Crystal, Symmetry, experiment, Theory, Result
La2PdAl4Ge2, I4/mmm, -, r2SCAN, plasma frequency 3.64 eV; rms Fermi velocity 4.92 ×10⁵ m/s; resistivity times mean free path 19.1 ×10⁻¹⁶ Ω m²; lowest plasma frequency 1.95 eV; highest plasma frequency 4.24 eV; resistivity times mean free path along best axis 14.3 ×10⁻¹⁶ Ω m²
NiGeTe, Pmn21, -, r2SCAN, colour CIELAB (L*) 82; colour CIELAB (a*) 0.00; colour CIELAB (b*) 0.00; colour CIELAB (C*) 0.00
Sr2TmReO6, Fm-3m, -, r2SCAN, highest NQR line (O) 0.255 MHz
Ag9Au2Sb, P4/mmm, -, r2SCAN, states at the Fermi level 0.29 per eV per atom
LuIrSn, P-62m, -, r2SCAN, states at the Fermi level per eV per atom of its element (Lu 5d) 0.56; states at the Fermi level per eV per atom of its element (Lu 4f) 0.005; states at the Fermi level per eV per atom of its element (Ir 5d) 0.48; states at the Fermi level per eV per atom of its element (Sn 5s) 0.016; states at the Fermi level per eV per atom of its element (Sn 5p) 0.48
Sc3Ge2, P4/mbm, -, r2SCAN, permittivity at 633 nm (ε1) 6.3; permittivity at 633 nm (ε2) 19
CuAl6Si2, P-62m, -, r2SCAN, colour CIELAB (L*) 88; colour CIELAB (a*) 1; colour CIELAB (b*) -4; colour CIELAB (C*) 4
hexahydroborite (Ca[B(OH)4]2·2H2O), -, density 1.88 g/cm³ (hexahydroborite), r2SCAN+rVV10, energy above hull 3 meV/atom; cohesive energy 4.47 eV/atom; density 2.00 g/cm³
Ti3FeAs2, P-4m2, -, r2SCAN, mean spins with what they induce (Fe) 1.51 μB
Ca2CrF6, P4_2/mnm, -, HSE06, calculated band gap 3.58 eV
RbLi6NpO6, R-3m, -, r2SCAN shifted to the HSE06 gap, onset of direct absorption at 1 per μm 3.30 eV; calculated onset above band gap 0.13 eV; onset of direct absorption at 10 per μm 5.69 eV; direct absorption at 589 nm 0.00 per μm; efficiency of an ideal solar cell 0.5 μm thick by direct absorption 1.5 %
CsCa2Cl5, Immm, -, r2SCAN+rVV10, volume 27.4 Å³ per atom